Computed values

transition-state theory on ωB97M-V//r²SCAN+rVV10 predicts that the reaction [C6H6N]* + Ru(EtCp)2 → EtCp* + [C6H6N]Ru(EtCp)* (Ru(EtCp)2 = bis(ethylcyclopentadienyl)ruthenium) at a full inhibitor layer of aniline (bound by aniline + OH* → C6H6N* + H2O; 2.3 per nm²) on hydroxylated monoclinic ZrO2(-111), with 4.5 bridging OH per nm² (1.33 nm² cell, gas at 10 Pa) (remark: not checked against measurements; from a constrained structure, not a true saddle; with estimated vibrations) has a log10 of the rate constant of the reaction from the adsorbed state in s⁻¹ (250 °C) of -8.6. transition-state theory on optB88-vdW//r²SCAN+rVV10 predicts that the reaction [S]* + TaCl5 → Cl* + [S]TaCl4* at a full inhibitor layer of butanethiol (bound by BuSH → C4H9* + S* + ½ H2; 2.7 per nm²) on clean (110) surface of tungsten (A = 1.48 nm², P = 10 Pa) (remark: not checked against measurements; an unconfirmed saddle; with estimated vibrations) has a log10 of the rate constant of the reaction from the adsorbed state in s⁻¹ (400 °C) of 5.4. transition-state theory on HSE06-D3(BJ)//r²SCAN+rVV10 predicts that the reaction O-H* + Ru(C6H6)(chd) → O-Ru(chd)(C6H6·H)* (Ru(C6H6)(chd) = (benzene)(1,3-cyclohexadiene)ruthenium) on amorphous HfO₂ surface bearing 6.7 OH groups per nm² (A = 1.19 nm², P = 10 Pa) (remark: r2SCAN+rVV10 missed its lab check on sticking probabilities; a lower path may exist; one patch of a glass that a learned potential made; with estimated vibrations) has a log10 of the rate constant of the reaction from the adsorbed state in s⁻¹ (250 °C) of -10.2. transition-state theory on rev-vdW-DF2//r²SCAN+rVV10 gives the reaction Ru(dmbd)(CO)3 → RuC9H10O3(NH2)* (in which the surface's Si-N bond parts, with what it took from the surface in brackets; Ru(dmbd)(CO)3 = tricarbonyl(2,3-dimethylbutadiene)ruthenium) at a full inhibitor layer of butanal (bound by butanal → C4H8O*; 0.9 per nm²) on amorphous Si3N4 with 4.3 NH2 and 4.3 NH per nm² (1.16 nm² cell, gas at 10 Pa) (remark: not checked against measurements; its edge-sharing tetrahedra may be unusually reactive; one patch of a glass that a learned potential made; the slab has a lower form; with estimated vibrations) a log10 of the rate constant of the reaction from the adsorbed state in s⁻¹ (250 °C) of -1.2. transition-state theory on rev-vdW-DF2//r²SCAN+rVV10 gives the reaction O-H* + SiHCl3 → O-SiCl3* + H2 on methylated amorphous SiO₂ as a model for SiOCH, with 2.8 Si–CH₃ nm⁻² and 1.4 OH nm⁻² (A = 1.45 nm², P = 10 Pa) (remark: this method missed its lab check on sticking probabilities; one patch of a glass that a learned potential made; the slab may have a lower form; with estimated vibrations) a log10 of the rate constant of the reaction from the adsorbed state in s⁻¹ (250 °C) of -2.8. transition-state theory on rev-vdW-DF2//r²SCAN+rVV10 predicts that the reaction Ru(EtCp)(dmpd) → Ru(dmpd)* + EtCp* (Ru(EtCp)(dmpd) = (2,4-dimethylpentadienyl)(ethylcyclopentadienyl)ruthenium) at a full inhibitor layer of acetic acid (bound by AcOH → C2H3O2* + ½ H2; 5.6 per nm²) on bare (100) face of TiN (A = 1.78 nm², P = 10 Pa) (remark: not checked against measurements; a surface atom is drawn up, over an unknown barrier; from a constrained structure, not a true saddle; its electronic state is in doubt; with estimated vibrations) has a log10 of the rate constant of the reaction from the adsorbed state in s⁻¹ (250 °C) of -51.9. transition-state theory on rev-vdW-DF2//r²SCAN+rVV10 predicts that the reaction Ru(tmm)(CO)3 → C7H5O3Ru* + H* (by C-H scission; Ru(tmm)(CO)3 = tricarbonyl(trimethylenemethane)ruthenium) at a full inhibitor layer of benzaldehyde (bound by benzaldehyde → C7H5O* + ½ H2; 2.5 per nm²) on clean (0001) surface of ruthenium (A = 1.57 nm², P = 10 Pa) (remark: not checked against measurements; the inhibitors move aside, over an unknown barrier; with estimated vibrations) has a log10 of the rate constant of the reaction from the adsorbed state in s⁻¹ (250 °C) of -7.2. transition-state theory on rev-vdW-DF2//r²SCAN+rVV10 gives the reaction O-[C3H9Si]* + MoO2Cl2 → O-MoO2Cl* + [C3H9Si]Cl at a full inhibitor layer of (diethylamino)trimethylsilane (bound by SiMe3(NEt2) + H* → SiC3H9* + C4H11N; 2.7 per nm²), less one molecule per cell, on amorphous Al₂O₃ surface bearing 7.2 OH groups per nm² (A = 1.11 nm², P = 10 Pa) (remark: not checked against measurements; one patch of a glass that a learned potential made; the slab has a lower form; with estimated vibrations) a log10 of the rate constant of the reaction from the adsorbed state in s⁻¹ (400 °C) of 2.0.